Al₄Ga₂InN₇ [R3m], carbon atom occupying a nitrogen lattice site (CN) (site 5 of 7), 1 out of 21 by HSE (remark: doubtful) -> theoretical largest gap near E_F 0.991 eV, total spin magnetic moment of the cell 1 Bohr magnetons
Zr4Pd3PtGe4 [Pm] by WC -> density of states within about 0.4 eV of the Fermi energy 0.312 states/eV per atom